Simulation summary

Within harmonic transition-state theory on optB88-vdW//rev-vdW-DF2, SiCl2N(CH3)2_ad → N(CH3)2_ad + SiCl2_ad on ZrSi2(021) (Si-term., c < a < b) (remark: the same calculation in rev-vdW-DF2 missed its lab check on barriers) is found to have a log10 of the forward rate constant in s⁻¹ (200 °C) of 6.1, a log10 of the forward rate constant in s⁻¹ (300 °C) of 7.2, a log10 of the forward rate constant in s⁻¹ (400 °C) of 8.0 and a log10 of the backward rate constant in s⁻¹ (300 °C, per site at unit coverages) of 4.0.
gaseous BClBr2 (name: dibromochloroborane) was studied in r²SCAN-D4//ωB97X-D3(BJ) (remark: not checked against measurements), where its vertical electron affinity equals 0.28 eV, its adiabatic electron affinity equals 0.92 eV and its anion vertical detachment energy equals 1.98 eV.